Crystal & Case & Method & Length of its H-Si bond to the surface (before the kick) [Å] & Bader charge of the kicked H (before the kick) [e] \\
\hline
Si(100)-(2×1), with one H on each dimer atom, then modified (added HF: 2.5 per nm²) & recoil ejection of H from the surface, kick along the outward normal to the H atom, which has 1 H-Si bond to the surface and lies 0.31 Å below the highest atom, 1.18 nm² cell at 0 K & r2SCAN meta-GGA & 1.49 & -0.60 \\